## VSn4S6Se4 (#156)
optB88-vdW results
net magnetic moment μ: 0.1 μB/atom

## Zr2S3 (#12), uniaxially strained by -2.25% along [100]
SevenNet-0 (machine-learned potential) results
V/N: 21 Å³/atom

## Ta2Ti3 (#12)
EAM (force field) results
bulk modulus B0: 132 GPa

## Zr3Ru3Si2Ge (#174)
r2SCAN meta-GGA results
V/N: 16 Å³/atom

## HfNi6Zn (P-6m2)
SevenNet-l3i5 (machine-learned potential) results
V/N: 12 Å³/atom

## Ag5FCl4 (#139)
r2SCAN meta-GGA results
formation energy: -0.7 eV atom⁻¹

## Ga2Al3BAs6 (#8), +1.2% (010) biaxial strain
HSE06 hybrid DFT results
computed energy band gap: 1.3 eV

## Nb3In (Pm-3n)
GGA-PBEsol results
DOS within ~0.2 eV of EF: 1.550 states/eV per atom